Calculated properties

Within DFT-r2SCAN, monoclinic DyGeRuSi (space group P2_1/m, no. 11) (remark: 4f levels left out) is found to have a theoretical bandgap of 0.00 eV. Within r2SCANh, trigonal SrTa2O6 (strontium metatantalate) (space group P-31m, no. 162) is found to have a theoretical bandgap of 5.85 eV. In experiments on SrTa2O6 (orthorhombic, Pnma), the band gap is 4.4 eV. RaTe3O9 (space group P21/m) was studied in DFT-HSE06, where its theoretical bandgap equals 3.22 eV. Within DFT-HSE06, tetragonal ordered In0.5Al0.5N (space group I-42d, no. 122) is found to have a theoretical bandgap of 2.57 eV. Experiment gives In0.5Al0.5N (alloy, wurtzite, P63mc) an optical gap of 2.56 eV (film, sputtered on sapphire, degenerate n-type 10^20-10^21 cm-3, Burstein-Moss shifted). monoclinic Ac2Be2O5 (actinium beryllium oxide) (space group C2/c, no. 15) was studied in DFT-r2SCAN, where its theoretical bandgap equals 4.91 eV. Nb2Se (space group P4/ncc) was studied in r2SCAN+rVV10, where its theoretical bandgap equals 0.00 eV. Within DFT-r2SCAN, CaPt6Hg3B2 (space group P6/mmm) is found to have a theoretical bandgap of 0.00 eV. NaPdIn2 (space group Fm-3m) was studied in DFT-r2SCAN, where its theoretical bandgap equals 0.00 eV. Within DFT-HSE06, cubic AgClS4Zn4 (space group P2_13, no. 198) is found to have a theoretical bandgap of 2.61 eV. BaBe3O4 (space group P6322) was studied in DFT-HSE06, where its theoretical bandgap equals 5.88 eV. Within r2SCANh, triclinic Ag12Ge6Hg6S23Sn (space group P1, no. 1) is found to have a theoretical bandgap of 1.52 eV. Within G0W0 with spin-orbit coupling, orthorhombic Cs2HfO3 (cesium hafnium oxide) (space group Cmcm, no. 63) is found to have a theoretical bandgap of 6.18 eV. Within DD-r2SCANH with spin-orbit coupling, monoclinic As2O9Zr2 (space group C2/m, no. 12) is found to have a theoretical bandgap of 7.58 eV. tetragonal Al2SnS4 (aluminum tin sulfide) (space group I4, no. 79) was studied in DFT-HSE06, where its theoretical bandgap equals 2.75 eV. Within DFT-HSE06, CuAl2VN4 (space group Pmn21) is found to have a theoretical bandgap of 2.24 eV. cubic Tl2Ce2O7 (thallium cerium oxide) (space group Fd-3m, no. 227) was studied in DFT-HSE06, where its theoretical bandgap equals 2.33 eV. Within DFT-HSE06, hexagonal intermetallic Ba5Bi3 (space group P6_3/mcm, no. 193) is found to have a theoretical bandgap of 0.15 eV. Within DFT-HSE06, Lu4Sc4GaAl7O24 (space group P-1) is found to have a theoretical bandgap of 6.78 eV. Within DFT-HSE06, tetragonal BaO2 (space group I4/mmm) is found to have a theoretical bandgap of 3.72 eV. Within DFT-HSE06, tetragonal Cs2In2Se6Si (space group I4/mcm, no. 140) is found to have a theoretical bandgap of 3.20 eV. Within DFT-HSE06, monoclinic Mg3In2O6 (magnesium indium oxide) (space group C2/m, no. 12) is found to have a theoretical bandgap of 4.11 eV. Ni3Al2 (space group P-1) was studied in DFT-r2SCAN, where its theoretical bandgap equals 0.00 eV. orthorhombic C2MgN4Zn (space group I2_12_12_1, no. 24) was studied in DFT-HSE06, where its theoretical bandgap equals 5.10 eV. Within DFT-HSE06, triclinic Ag8GdIn7Se4Te12 (space group P1, no. 1) is found to have a theoretical bandgap of 1.13 eV.